Simulation summary

crystal, symmetry, case, theory, remark, result, experiment
Zn5Be2S4Se3, "R3m, no. 160", -, HSE, -, computed bandgap 2.88 eV, -
SnTiS3Se, "Pm, no. 6", -, rVV10, -, mean atomic volume 22.7 Å³/atom, -
Pt7Ni2, P-31m, +1.6% biaxial strain in the (11-20) plane, GGA-PBEsol, -, magnetic moment 0.36 μB/atom, -
BaSrS2O8, R-3, on the lattice of BaSrSe2O8, r²SCAN, -, lowest zone-center optical phonon frequency (negative if imaginary) 50.36 cm-1; average high-frequency dielectric constant 2.487; zero-frequency electronic refractive index (directional average) 1.577; optical anisotropy Δn (ne − no) -0.025, -
InSnSb, P3m1, -1.5% uniaxial strain along [0001], HSE, doubtful, average Fermi velocity 9.992 10⁵ m/s, -
Y2ScN3 (yttrium scandium nitride), "Immm, no. 71", -, HSE, -, computed bandgap 1.02 eV, -
3R-molybdenum diselenide, -, [11-20] axis strained uniaxially by -1%, DFT-LDA, -, lowest zone-center optical phonon frequency (negative if imaginary) 168.5 cm-1, -
Cs2VI3F, Immm, +2% uniaxial strain along [010], HSE, without LO-TO splitting, maximum zone-center phonon frequency (no LO-TO splitting) 254 cm-1, -
Ga3InPSb3, "R3m, no. 160", -, HSE, -, formation energy per atom -0.24 eV atom⁻¹, -
wurtzite-derived Mg2SbN3, -, "-2.4% strain along [001], no Poisson relaxation", PET-OMat-S (machine-learned potential), -, E(ε) − E(0) 4.557 meV atom⁻¹; uniaxial stress σ (positive in tension) -4.343 GPa, -
Ta3Tl intermetallic, "P4/mmm, no. 123", at a pressure of 4.5 GPa, GGA-PBEsol, -, density of states N(E) averaged over approximately EF ± 0.2 eV 0.518 states/eV per atom; average Fermi velocity 3.745 10⁵ m/s, -
RbBeCl3 (rubidium beryllium chloride), "Cmc21, no. 36", [001] axis strained uniaxially by +2.4%, r²SCAN, -, a-axis length 6.886 Å; length of lattice vector b 13.45 Å; lattice parameter c 5.898 Å; mass per unit volume 2.442 g cm⁻³; avg. NN distance rNN 2.275 Å; minimum distance from Rb to its nearest neighbors 3.366 Å, -
hexagonal magnesium diboride, -, -, SCAN+rVV10, -, computed bandgap 0.00 eV, "band gap = 0 eV (a metal, no gap)"
In2Al3As3Bi2, Imm2, -, vdW-DF-cx, doubtful: it includes the strain energy of another functional's geometry, formation energy per atom -0.14 eV atom⁻¹, -
K2SrSnS4 (potassium strontium tin sulfide), "I-42m, no. 121", -1.5% equibiaxial strain in (001), SevenNet-0+D3(BJ) (machine-learned potential), -, mean atomic volume 25.4 Å³/atom, -
MgCdZnO3, R3m, -, r²SCAN+rVV10, -, formation energy per atom -1.88 eV atom⁻¹, -
Pd3PtAg2S6 (palladium platinum silver sulfide), "P-3m1, no. 164", -, B1WC, -, computed bandgap 1.21 eV, -
SrYRu2Ge2 (strontium yttrium ruthenium germanide), "P4mm, no. 99", -, AM05, -, mean atomic volume 21.3 Å³/atom, -
InHg2AgSeS3, "Cm, no. 8", -, HISS+SOC, -, me* 0.11 m_e, -
Ba5S4Se, "C2/m, no. 12", -, PET-OMat-S (machine-learned potential), without LO-TO splitting, maximum zone-center phonon frequency (no LO-TO splitting) 207 cm-1, -
PtAsS, "Pmn21, no. 31", -, r²SCAN, -, mean atomic volume 18.5 Å³/atom, -
Cs2SnF6 (cesium hexafluorostannate), "P-3m1, no. 164", -, HSE, -, computed bandgap 8.00 eV, -
BaSr2Cd intermetallic, "I4/mmm, no. 139", -, r²SCAN, -, formation energy per atom -0.18 eV atom⁻¹, -
CoAu3 intermetallic, "P4/mmm, no. 123", -, HSE12s, not the ground state; without LO-TO splitting, maximum zone-center phonon frequency (no LO-TO splitting) 193 cm-1, -